{"compound": "Al8SbAs7", "space_group": "F-43m, No. 216", "system": "P_Al defect, an ordered alloy, on the 16e site with 3 As + 1 Sb neighbours at a mean 2.49 Å", "method": "r²SCAN", "distance from the P atom to its nearest neighbour, As (charge 0) [Å]": 2.46, "displacement of the P atom from the lattice site (charge 0) [Å]": 0.09}